Calculated properties

gaseous Rh(Me-amd)(CO), name: carbonyl(N,N'-dimethylacetamidinato)rhodium
functional: ωB97M-V//ωB97X-D3(BJ)
energy change on structural relaxation of the cation after vertical ionization: -0.35 eV
E(anion//anion) − E(anion//neutral): -0.46 eV

β-Si3N4 [P63/m], Ge on N's site, in its lowest form at each charge
functional: DFT-HSE06
remark: not checked against measurements
charge-state +3 relaxation volume, Fermi level pinned to the valence band edge: 3.5 Å³
relaxation volume in charge state +3 with the Fermi level at the conduction band minimum: 10.1 Å³
gradient of formation energy against tensile biaxial strain, (001) plane, charge +3, p-type limit (E_F at VBM): -303 meV/%
strain sensitivity of the defect formation energy under [100] uniaxial tensile stress, signed minimum over orientations (q = +3, Fermi level at VBM): -136 meV/%
strain coefficient of the formation energy (tension positive) for uniaxial loading along [100] with free lateral relaxation, most positive over orientations, charge +3, Fermi level at E_V: -25 meV/%

(10-10)-oriented 180° domain wall in ZnS with the wurtzite structure, (10-10) inversion domain boundary, IDB* structure, ε_xx = ε_yy = +4% with z ∥ c
functional: r²SCAN+rVV10
remark: this method missed its lab check
dilation across the domain wall: 8 pm

bare W(110) surface, etch step HF(g) → F (on 1 W) + H (on 2 W) (HF breaking its H-F bond), 1.13 nm² supercell
functional: r²SCAN+rVV10
zero-point vibrational energy correction to the barrier from the adsorbed state: -0.12 eV
zero-point vibrational energy correction to the TS energy, with separated reactants as the zero of energy: -0.10 eV
zero-point vibrational energy correction to the adsorption energy before reaction: 0.02 eV
zero-point vibrational energy correction to the reaction energy, separated reactants to product: -0.03 eV

slab model of the orthorhombic Pca21 HfO2 (011) surface (free-standing, 8 cation layers), P_s along c, 1 × (F⁻ on the + face, H⁺ on the − face) adsorbed per cell of area 37 Å²
functional: r²SCAN+rVV10
remark: not checked against measurements
mean bond length of F bound to 1 cation (at the polarization's positive face): 1.90 Å
mean Bader charge of F bound to 1 cation (at the polarization's positive face): -0.69 e
mean bond distance from O to its 2 nearest-neighbor cations at the surface the polarization points toward: 1.97 angstrom
average Bader charge of 2-fold coordinated O on the positive polar surface: -1.25 e
mean bond distance from O to its 3 nearest-neighbor cations at the surface the polarization points toward: 2.09 angstrom
average Bader charge of 3-fold coordinated O on the positive polar surface: -1.29 e

bulk ZnO (P63mc) in which calcium occupies 2.78% of the zinc positions (impurity density 1.2×10²¹ cm⁻³), regularly spaced neutral dopants, constrained to the pristine r2SCAN cell, no SO coupling
functional: LAK on r²SCAN geometries
remark: not checked against measurements
host-core-aligned shift of the valence band maximum (VBM) with doping: -0.007 eV
remaining spectral weight at the top of the valence band: 96 %
percentage contribution of calcium to the valence band maximum (VBM): 0.2 %
CBM energy of the doped crystal relative to the pristine CBM, after alignment at the host cores: 0.079 eV
CBM spectral weight: 96 %
percentage contribution of calcium to the conduction band minimum (CBM): 0.6 %

Ru_Nb in NbSi2(10-12) (Si-terminated, site depth 4.1 Å)
functional: RPBE on rescaled rev-vdW-DF2 geometries
remark: the same calculation in rev-vdW-DF2 missed its lab check on pure metals
formation energy of substitutional Ru on the Nb site (referenced to the elemental solids): 0.67 eV

pair of neutral S and Ca atoms in vacuum, lowest electronic state obtained, classical binary collision, repulsive part of the potential only, energy in the centre-of-mass frame
functional: scalar-relativistic ωB97M-V
remark: not checked against measurements
diffusion cross section at 100 eV: 3.39 Å²
diffusion cross section at 300 eV: 1.97 Å²
diffusion cross section at 1000 eV: 0.867 Å²
diffusion cross section at 3000 eV: 0.377 Å²